Calculated properties

hydroxylated monoclinic HfO2(-111), with 2.3 terminal OH and 2.3 bridging OH per nm², reaction O-Hf(NMe2)3* → O-HfH(NMe2)2* + MeN=CH2 (β-hydride elimination; following O-H* + Hf(NMe2)4 → O-Hf(NMe2)3* + HNMe2; the grafted Hf is bonded to two O of the surface), 1.31 nm² cell
functional: r²SCAN+rVV10
length of the new Hf-H bond in the product: 1.91 Å